amorphous InGaZnO₄ (a-InGaZnO₄), H atom (of a hydroxyl; nearest O at 0.976 and 2.19 Å; its O has Ga at 1.95 Å (which has 4 O), Ga at 1.95 Å (5 O)) at interstitial H (charge -1; as a hydroxyl; nearest metals Ga at 2.4 Å, Ga at 2.5 Å, Zn at 2.8 Å, Ga at 2.9 Å and Ga at 3.1 Å)
functional: r2SCAN
remark: such values missed their lab check, which had only other elements; a learned potential made the glass; metals trap two of the electrons, and in HSE06 such forms are almost never as stable as charge +1
quadrupole coupling C_Q of ²H: 0.266 MHz
field-gradient asymmetry η: 0.09